| Compound | Space group | System | Functional | Remark | Result |
|---|---|---|---|---|---|
| tetragonal WOI$_3$ | P4$_2$/mnm, tetragonal | neutral interstitial O, 40-atom cell, from the pure elements | r2SCAN | doubtful: it includes the strain energy of another functional's geometry | E$_f$ -1.28 eV |
| tetragonal CaSnS$_2$ | P4/mmm, tetragonal | - | PBEsol+D3(BJ) | - | Voigt–Reuss–Hill shear modulus 34.66 GPa; VRH Young's modulus 88.61 GPa; elastic constant C$_{11}$ 117.5 GPa; elastic constant C$_{12}$ 67.10 GPa; elastic constant C$_{13}$ 15.21 GPa; elastic constant C$_{33}$ 170.0 GPa |
| hexagonal triiron silicide (Fe$_3$Si) | P6$_3$/mmc, hexagonal | (0001) surface plane, 4.1 Å film | rVV10 | - | net spin moment 1.52 μB/atom |
| monoclinic Sr$_4$O$_3$F$_2$ (010) surface | C2/m, monoclinic | 7.2 Å film | PBEsol | - | E$_{vac}$ − E$_{VBM}$ 3.61 eV |